First-principles data

Task: estimate the PET-OMat-S (machine-learned potential) result for a neutral Nb vacancy in Ta3Nb3Pt2 (space group R32) (32-atom cell, from the pure elements).
Answer: formation energy E_f 2.70 eV

Task: estimate the MACE-MPA-0+D3(BJ) (machine-learned potential) result for the (100) surface of SrZnOTe (space group Cmc21) (6.4 Å film).
Answer: surface energy γ 0.66 J m-2

Q: What does DFT (r2SCAN) give for a neutral As vacancy defect (VAs) (next to 2 Al and 2 Ga) in monoclinic Ga3AlAs2Sb2 (space group C2, #5) (48-atom supercell, referenced to the pure elements) (remark: doubtful)?
A: The formation energy E_f is 3.71 eV.

Task: estimate the DFT (r2SCAN) result for InAl3As4 (space group Pmm2).
Answer: compression modulus 71 GPa

Q: What does hybrid DFT (HSE06) give for a neutral Sn self-interstitial (Sn_i) in cubic ZnSn2 (space group Fm-3m, #225) (24-atom simulation cell) (remark: doubtful)?
A: The DOS near E_F (about ±0.4 eV) is 0.421 states/eV per atom.

Task: estimate the DFT (PBEsol) result for cubic YbPdBi(110) (space group F-43m, #216) (slab thickness = 11.7 Å).
Answer: WF 3.83 eV

Task: estimate the r2SCAN+rVV10 result for a sheet of AgInP2Se6 (space group P-31c) (4 layers).
Answer: conduction band minimum below the vacuum level 4.60 eV

Task: estimate the optB86b-vdW result for Cl replacing O (ClO) (3-fold site) in rhombohedral Mg3ZnSi2O8 (space group R-3m, #166) (site fraction 1/16).
Answer: calculated max. energy gap near E_F 3.135 eV and calculated highest occupied to lowest unoccupied eigenvalue gap 0.000 eV

Q: What does DFT (r2SCAN) give for tetragonal TiNbV(110) (space group P4/nmm, #129) (slab thickness = 8.9 Å)?
A: The DOS near E_F (about ±0.2 eV) is 1.394 states/eV per atom.

Task: estimate the PET-MAD-S 1.6 (machine-learned potential) result for a two-dimensional (2D) nanosheet of monoclinic Ta5S8 (space group C2/m, #12) (1-layer slab) (remark: doubtful: it includes the strain energy of another functional's geometry).
Answer: ΔE_f -1.22 eV per atom

Q: What does hybrid DFT (HSE06) give for CsRhSe2 (space group R3m)?
A: The calculated max. energy gap near E_F is 1.856 eV and the calculated highest occupied to lowest unoccupied eigenvalue gap is 1.856 eV.

Q: What does DFT (PBEsol) give for orthorhombic FePtCu(100) (space group Imm2, #44) (slab thickness = 4.0 Å)?
A: The DOS near E_F (about ±0.2 eV) is 0.909 states/eV per atom and the spin polarization near the Fermi level is -63.64 %.

Q: What does hybrid DFT (HSE06) give for cubic K2Pt(111) (space group Fm-3m, #225) (slab thickness = 8.6 Å)?
A: The calculated direct band gap is 2.147 eV.

Task: estimate the DFT (PBEsol) result for tetragonal GaAl4N2P3 (space group I-4m2, #119).
Answer: ΔE_f -0.65 eV per atom

Task: estimate the r2SCAN+D3(BJ) result for a two-dimensional (2D) nanosheet of orthorhombic HgNO3I (space group Pnma, #62) (N = 2 layers).
Answer: conduction band minimum below the vacuum level 4.06 eV

Q: What does PBEsol+DMFT give for Co2Pt2Ni5 (space group C2/m)?
A: The calculated band-gap energy is 0.00 eV.

Task: estimate the r2SCAN+D3(BJ) result for baddeleyite-type TaNO.
Answer: calculated max. energy gap near E_F 2.341 eV and calculated highest occupied to lowest unoccupied eigenvalue gap 2.341 eV
Experiment gives it a band gap of 2.5 eV (approximate value).

Task: estimate the PBEsol+DMFT result for cubic Co15ReFe16 (space group Fm-3m, #225).
Answer: largest persistent d-electron local moment in the paramagnet 2.400 μB and maximum instantaneous local moment of a d shell 2.676 μB

Task: estimate the DFT (PBEsol) result for Al substituting for Ga in LiZn2GaSe4 (space group I-42m) (1 in 4).
Answer: calculated max. energy gap near E_F 1.707 eV and calculated highest occupied to lowest unoccupied eigenvalue gap 1.707 eV

Q: What does DFT (r2SCAN) give for the (010) surface of ZrMoN2 (space group Pnma) (7.6 Å film)?
A: The average nearest-neighbor distance is 2.080 angstrom, the film thickness measured between the outermost atomic centers is 6.108 angstrom and the shortest interatomic distance is 1.988 angstrom.

Q: What does DFT (r2SCAN) give for MgPt2Al (space group I4/mmm)?
A: The length of lattice vector a is 4.094 angstrom, the c is 7.042 angstrom, the volumetric mass density is 12.42 g/cm³, the average nearest-neighbor distance is 2.700 angstrom and the shortest interatomic distance is 2.700 angstrom.

Q: What does hybrid DFT (HSE06) give for monoclinic Mn2Pd3Au6 (space group C2/m, #12)?
A: The calculated band-gap energy is 0.00 eV.

Q: What does DFT (LDA) give for a two-dimensional (2D) nanosheet of monoclinic CrGaSe3 (space group P21/m, #11) (1-layer slab)?
A: The conduction band minimum below the vacuum level is 5.00 eV.

Q: What does hybrid DFT (HSE06) give for the (100) surface of Ba2HgSb2 (space group Cmc21) (7.3 Å film)?
A: The calculated direct band gap is 1.089 eV.

Q: What does DFT (LDA) give for monoclinic SrFeO2Cl(110) (space group C2/m, #12) (slab thickness = 10.8 Å) (remark: not the ground state; doubtful: it includes the strain energy of another functional's geometry)?
A: The surface energy γ is 0.90 J m-2.

Q: What does hybrid DFT (HSE06) give for Zr replacing La (ZrLa) in monoclinic LaPbO2Cl (space group P21/m, #11) (site fraction 1/6) (remark: doubtful: it includes the strain energy of another functional's geometry)?
A: The substitution energy is 2.36 eV.

Q: What does r2SCAN+rVV10 give for orthorhombic MgIn2ZnSn2 (space group Ibam, #72)?
A: The ΔE_f is 0.01 eV per atom.

Task: estimate the hybrid DFT (HSE06) result for hexagonal Ba2SrAg6 (space group P6/mmm, #191).
Answer: compression modulus 32 GPa

Task: estimate the DFT (r2SCAN) result for rhombohedral LaY4Se5 (space group R-3m, #166).
Answer: length of lattice vector a 4.101 angstrom, c 51.00 angstrom, volumetric mass density 5.965 g/cm³, average nearest-neighbor distance 2.890 angstrom and shortest interatomic distance 2.857 angstrom

Q: What does hybrid DFT (HSE06) give for the (100) surface of TaCoNi2 (space group I-4m2) (5.4 Å film)?
A: The DOS near E_F (about ±0.2 eV) is 0.628 states/eV per atom.

Task: estimate the PET-MAD-S 1.6 (machine-learned potential) result for triclinic In3GaTe3S (space group P1, #1).
Answer: average volume per atom 27.3 A^3/atom

Q: What does PET-OMat-S (machine-learned potential) give for tetragonal TaRh2(001) (space group I41/amd, #141) (slab thickness = 6.0 Å)?
A: The surface energy γ is 2.66 J m-2.